Simulation summary

Crystal  Space group  Case  Functional  Remark  Maximum zone-center phonon frequency (no LO-TO splitting) [cm^-1]
tin selenide SnSe  P3m1  -1.2% biaxial strain in the (0001) plane  r²SCAN+rVV10  without LO-TO splitting  210